Computed values

| Crystal | Space group | Case | Functional | Remark | Result |
|---|---|---|---|---|---|
| ZrAl3-type Pd3In | - | (100) plane strained biaxially by +2% | MS2 | doubtful: the average over energy may be far from the value at the Fermi level itself, and can even change the other way | DOS near EF (about ±0.2 eV) 0.489 states/eV per atom |
| CsPt2Se3 | R-3m, #166 | - | r2SCAN | without LO-TO splitting | highest optical phonon frequency at Γ 225 cm^-1 |